formula	symmetry	case	theory	remark	binding energy E_b of one inserted C atom [eV]	relaxation volume of one C interstitial [Å^3]	difference in total cell magnetic moment (with minus without one interstitial C atom) [μ_B]
Zr2TiN2	C2/m	interstitial C	r²SCAN	-	0.90	3.5	0.00
AlGa2Ge5Ti4	I-4m2, no. 119	C at an interstitial site	r²SCAN	-	-0.76	8.3	0.00
o-B3Ni4	-	C at an interstitial site	GGA-PBEsol	-	-2.77	8.4	0.00
Pr4Sn15Sr	P4/mmm, no. 123	C at an interstitial site	r²SCAN	4f moments left out	-2.59	15.2	0.00
HfN2Ti2	Immm, no. 71	C at an interstitial site	r²SCAN	-	1.41	-0.1	0.00
scandium oxide (Sc2O3)	R-3c, no. 167	C at an interstitial site	r²SCAN	-	-6.32	5.8	0.00
NZr4	Cmce, no. 64	C at an interstitial site	r²SCAN	-	1.73	3.1	0.00
HfNbC	Pmn21	interstitial C	r²SCAN	-	1.26	0.5	0.00
L12-ordered AgCu3	-	C at an interstitial site	r²SCAN	-	-1.90	7.6	0.00
Ta3Ge	I-4	interstitial C	r²SCAN	-	-0.07	5.8	0.00
ordered MgTe0.5Se0.5	R3m, no. 160	C at an interstitial site	r2SCAN+rVV10	-	-4.95	15.9	2
CuNi2	I4/mmm, no. 139	C at an interstitial site	r²SCAN	-	-0.73	6.9	3